DFT results

We ran PBEsol on monoclinic Al4InP4Sb [Cm] and found that its hardness (Vickers, empirical estimate) is 5.833 GPa, its isotropic aggregate V_P is 6.092 km s⁻¹, its polycrystalline transverse sound velocity is 3.372 km s⁻¹ and its θ_D^el is 393.9 K. We ran PBEsol on cubic AsB4P3 [P-43m] and found that its hardness (Vickers, empirical estimate) is 23.12 GPa, its isotropic aggregate V_P is 10.03 km s⁻¹, its polycrystalline transverse sound velocity is 6.487 km s⁻¹ and its θ_D^el is 924.6 K. We ran PBEsol on AlInPSb [Cm] and found that its hardness (Vickers, empirical estimate) is 4.553 GPa, its isotropic aggregate V_P is 4.677 km s⁻¹, its polycrystalline transverse sound velocity is 2.566 km s⁻¹ and its θ_D^el is 285.0 K. We ran HSE06 on SnSi3Ge2N8 [Pm] and found that its hardness (Vickers, empirical estimate) is 12.83 GPa, its isotropic aggregate V_P is 8.302 km s⁻¹, its polycrystalline transverse sound velocity is 4.312 km s⁻¹ and its θ_D^el is 628.5 K. We ran HSE06 on Sn2Si3Ge3 [Cm] and found that its hardness (Vickers, empirical estimate) is 7.523 GPa, its isotropic aggregate V_P is 5.477 km s⁻¹, its polycrystalline transverse sound velocity is 3.290 km s⁻¹ and its θ_D^el is 373.9 K. When orthorhombic AlB2InPSb3 [Pmm2] is calculated with PBEsol, the hardness (Vickers, empirical estimate) is 5.068 GPa, the isotropic aggregate V_P is 4.660 km s⁻¹, the polycrystalline transverse sound velocity is 2.525 km s⁻¹ and the θ_D^el is 299.1 K. We ran PBEsol on InGaAl4P2Sb4 [Cm] and found that its hardness (Vickers, empirical estimate) is 4.827 GPa, its isotropic aggregate V_P is 4.836 km s⁻¹, its polycrystalline transverse sound velocity is 2.706 km s⁻¹ and its θ_D^el is 300.1 K. We ran PBEsol on triclinic Al4GaNP4 [P1] and found that its hardness (Vickers, empirical estimate) is 8.097 GPa, its isotropic aggregate V_P is 7.671 km s⁻¹, its polycrystalline transverse sound velocity is 4.282 km s⁻¹ and its θ_D^el is 542.4 K.